Calculated properties

Cu3PSe4 (space group Pmn21) (+0.5% biaxial strain in the (100) plane) was studied in PET-OMAD-S (machine-learned potential), where its energy relative to the unstrained cell equals 0.377 meV/atom and its mean in-plane stress, positive in tension equals 0.599 GPa.